DFT results

cubic Hg<sub>2</sub>Cs (Fd-3m), substitutional Ba on the Cs site, on 1 of 8 sublattice sites; RPBE (remark: doubtful: it includes the strain energy of another functional's geometry); substitution energy -0.19 eV